{"formula": "HfTa4C4", "sg": "I4/m", "xc": "PET-OMAD-S (machine-learned potential)", "atomic volume [A^3/atom]": 12}
{"formula": "tetragonal Nb5Mo4(101)", "sg": "I4/mmm", "case": "12.1 Å thick", "xc": "DFT (PBEsol)", "surface formation energy [J/m^2]": 3.1}
{"formula": "rhombohedral Cu4GaTe5", "sg": "R3m", "xc": "OFR2", "density of states N(E) averaged over approximately EF ± 0.2 eV [states/eV per atom]": 0.584}
{"formula": "Co3Ru3Ge2Si", "sg": "P-62m", "xc": "PBEsol+SOC", "density of states N(E) averaged over approximately EF ± 0.4 eV [states/eV per atom]": 1.154, "max. atomic spin moment ms [Bohr magnetons]": 1.442, "highest atom-resolved orbital moment mL in absolute value [Bohr magnetons]": 0.094}
{"formula": "ZrPtGe", "sg": "Pnma", "case": "(001) surface, 7.7 Å film", "xc": "DFT (r2SCAN)", "workfunction [eV]": 4.0}
{"formula": "tetragonal Li2CuTaTe4", "sg": "P-42m", "xc": "DFT (PBEsol)", "bulk modulus K [GPa]": 12}
{"formula": "Mo3Co3Al2", "sg": "R32", "case": "Zn substituting for Al, 1 in 8", "xc": "BEEF-vdW", "remark": "doubtful: it includes the strain energy of another functional's geometry", "energy of substitution [eV]": 0.8}
{"formula": "triclinic Ag4In2B2PSe7", "sg": "P1", "case": "middle pair", "xc": "r2SCAN-L", "remark": "doubtful: it includes the strain energy of another functional's geometry", "pair interaction energy (negative = attractive) [eV]": -0.162}
{"formula": "ZrMoN2", "sg": "P31m", "case": "(10-10) surface, 10.6 Å film", "xc": "HISS", "calculated energy gap [eV]": 0.2}
{"formula": "rhombohedral Al2Mo3W2", "sg": "R-3m", "xc": "DFT (PBEsol)", "atomic volume [A^3/atom]": 15}
{"formula": "monoclinic Ga7P3As2Sb2", "sg": "Cm", "case": "C_P (site 1 of 3), 1/9 substitution", "xc": "DFT (r2SCAN)", "calculated gap between the highest occupied and lowest unoccupied levels [eV]": 0.000}
{"formula": "monoclinic BeCu3Se2Te2", "sg": "C2", "xc": "MGGAC", "density of states N(E) averaged over approximately EF ± 0.4 eV [states/eV per atom]": 0.595}
{"formula": "Pd12CuIn3", "sg": "P4/mmm", "case": "Cd substituting for In (site 1 of 2), 1 in 6", "xc": "DFT (r2SCAN)", "unit cell dimension a [Å]": 3.997, "lattice parameter c [Å]": 15.53, "average distance from the dopant site to its 12 nearest neighbors [Å]": 2.833, "relative variation of the volume per atom [%]": -0.068}
{"formula": "tetragonal NpOSe", "sg": "P4/nmm", "case": "V_O^{×}, 24-atom simulation cell", "xc": "DFT (PBEsol)", "density of states N(E) averaged over approximately EF ± 0.4 eV [states/eV per atom]": 1.778, "near-EF spin polarization [%]": 99.15, "net magnetic moment of the simulation cell (spin only) [Bohr magnetons]": 26, "max. atomic spin moment ms [Bohr magnetons]": 2.786}
{"formula": "monoclinic SrTiVO5", "sg": "C2/c", "xc": "DFT (PBEsol)", "density of states N(E) averaged over approximately EF ± 0.4 eV [states/eV per atom]": 0.402, "near-EF spin polarization [%]": 56.81, "max. atomic spin moment ms [Bohr magnetons]": 0.509}
{"formula": "monoclinic Mo2Ru2CN", "sg": "Pm", "xc": "AM05", "density of states N(E) averaged over approximately EF ± 0.4 eV [states/eV per atom]": 0.626}